Calculated properties

Sn3Ge4Se2Te5 [Cm, monoclinic], v(Ge)× (site 1 of 4), 42 atoms/cell
functional: r²SCAN
calculated widest band gap in the vicinity of the Fermi level: 0.485 eV
calculated HOMO-LUMO energy gap ΔEHL: 0.000 eV

SrMgAu5 [I-4m2], (100) surface, 3.6 Å film
functional: PBEsol
WF: 4.82 eV